DFT results

GaSe, ultrathin sheet
functional: hybrid DFT (HSE06)
theoretical largest eigenvalue gap in the neighborhood of the Fermi level: 2.925 eV
theoretical electronic gap between occupied and empty levels: 2.925 eV

Zn₈Se₂Te₃S₃ in Pm
functional: Stillinger-Weber (force field)
transverse wave speed c_T in a polycrystalline solid: 2.601 km s⁻¹
elastic Debye temperature θ_D: 301.1 K